According to HSE06, BaFePtP2 [F222] (under uniaxial strain of -3% in the [110] direction) (remark: doubtful: it relaxed to a cell whose proportions differ from the given one's by over 8%) has a calculated band gap of 0.0 eV.
At the PBEsol level, Ba2SrHf3O9 [P4/mmm] shows an atomic volume of 14 Å³/atom.